transition-state theory on r2SCAN+rVV10 predicts that the reaction [C4H10O3P]H* + HfI4 → [C4H10O3P]HfI3* + HI at a full inhibitor layer of butylphosphonic acid (bound by BuPO3H2 + OH* → PC4H10O3* + H2O; 3.3 per nm²) on a-HfO2 with a surface OH coverage of 6.7 per nm² (cell footprint 1.19 nm², gas pressure set to 10 Pa) (remark: not checked against measurements; one patch of a glass that a learned potential made; with estimated vibrations) has a −kB d ln k_des/d(1/T) of the gaseous product at 250 °C of 0.48 eV, a log10 A (s⁻¹) for desorption of the gaseous product at 250 °C of 15.5 and a base-10 logarithm of the product desorption rate constant in s⁻¹ at 250 °C of 10.9.